Computed values

[r2SCAN+rVV10//rev-vdW-DF2] reaction CNH2* → NH2* + C* on N-terminated ε-TaN(10-11) (remark: not checked against measurements): ΔEr (each adsorbed species calculated separately) = -0.74 eV
[B2GP-PLYP-D3(BJ)//ωB97X-D3(BJ)] the gas-phase ion-pair formation e⁻ + SiF3(NHtBu) → SiF3⁻ + NHtBu⁺ (rearranged) + e⁻ (remark: not checked against measurements): 0 K thermochemical threshold energy = 7.46 eV